Computed values

formula  space group  case  theory  heat of formation [eV atom⁻¹]
GePt4  P-1  -  DFT-r2SCAN  -0.22
Au2Ir2Te5  P21/m  -  r2SCAN+rVV10  -0.19
Ag2As4Fe3Hf  P21/c  -  r2SCAN+rVV10  -0.22
O6Ti2W  Pmn21  -  r2SCAN+U  -2.85
Ga2O5Zn2  C2/m  -  DFT-r2SCAN  -1.88
Mo3OsReTa3  Ia-3  -  DFT-r2SCAN  -0.23
CuNi3O4  I4/mmm  -  DFT-HSE06  -1.23
NiGe6  R-3m  -  DFT-r2SCAN  -0.01
Mn5Cu3  P4/mmm  -  DFT-r2SCAN  -0.02
IrLaO5Y  C2/m  -  DFT-r2SCAN  -2.72
Si3Sr3Y2  Pc  -  DFT-r2SCAN  -0.59
As3O12Rb3Y2  C2/c  -  DFT-r2SCAN  -2.31
F6NbZn  I4/m  -  DFT-r2SCAN  -2.98
GaIn2Mg  R3m  -  DFT-r2SCAN  -0.09
Cu2Ga5Ni4Sc2  Pm-3  -  DFT-r2SCAN  -0.49
GaW  Cmce  -  DFT-r2SCAN  0.03
IrNiPdRuYZn  Cm  -  DFT-r2SCAN  -0.47
Ca2CuIn  Amm2  -  DFT-r2SCAN  -0.32
PdGaAlO5  Pnnm  -  DFT-r2SCAN  -1.78
In4LaY  Pmma  -  DFT-r2SCAN  -0.61
O5Pb2Ti  Pc  -  r2SCAN+rVV10  -1.97
Fe2K2O6Ti  C2221  -  DFT-HSE06  -2.12
Hf3Tc4Zn  P4/mmm  -  DFT-r2SCAN  -0.32
Cd3Fe7GaMnS16  C2  -  DFT-r2SCAN  -0.63
Ti10W3N15  P63/mcm  no spin  DFT-r2SCAN  -1.57
MgMn2MoO6  Ibca  -  r2SCAN+U  -2.22
GeW2S6  Pm  -  r2SCAN+rVV10  -0.70
MoSe3Y  R32  -  r2SCAN+rVV10  -1.20
Ba2N8ThZr4  R-3m  -  DFT-r2SCAN  -1.49
LiNi3O4  Cmmm  -  DFT-HSE06  -1.49
GaIr2Nb  I4/mmm  -  DFT-r2SCAN  -0.62
O6SbSn2  C2  -  r2SCAN+rVV10  -1.81